rSCAN gives Hf2 Ru1 Ti1 in P4/mmm a calculated energy band gap of 0.0 eV. evGW@r²SCAN gives Se1 Te1 Zr1 in I2_12_12_1 a calculated min. direct gap of 2.891 eV and a 50th-percentile optical transition energy of 5.353 eV. DFT-r2SCAN predicts that Mo1 Nb3 W4 in I4/mmm (at a pressure of 2.5 GPa) has a mean density of states in a window of roughly ±0.4 eV centred on EF of 0.506 states/eV per atom. EAM (force field) gives Co1 Mo1 Ti1 W1 in Imm2 (uniaxially strained by +0.5% along [010]) a strain energy Es of 0.272 meV per atom and a uniaxial stress σ (positive in tension) of 1.153 GPa. DFT-PBEsol gives Se1 Sn3 Te2 in C2/c an atomic volume of 29 Å^3/atom. DFT-r2SCAN gives Ge1 Mg2 O4 Zn1 in C2/m a formation energy of -2.0 eV/atom. WC gives Ba3 In1 O1 in Pm-3m a formation energy of -1.4 eV/atom. HSE06+D3 predicts that C8H10N2O6 in P1 (at a pressure of 1.5 GPa) has a calculated energy band gap of 4.3 eV. DFT (LDA) predicts that Cu1 Eu1 F1 S1 in P4/nmm (uniaxially strained by +1% along [001]) has a highest spin moment of any atom of 6.739 Bohr magnetons. DFT-HSE06 gives Ni1 Pt2 Si3 Ti3 in P3m1 (uniaxially strained by +2% along [11-20]) a calculated energy band gap of 1.3 eV. PBEsol+DMFT predicts that Fe3 Rh1 Ta4 in P4/mmm has a maximum long-time d-shell magnetic moment in the paramagnetic phase of 1.106 Bohr magnetons, a largest instantaneous d-electron local moment of 1.952 Bohr magnetons and a ratio of the quasiparticle effective mass to the band mass of 2.352. GLLB-SC predicts that nitrogen oxychloride in Pnma (at a pressure of 4 GPa) has a calculated min. direct gap of 2.990 eV.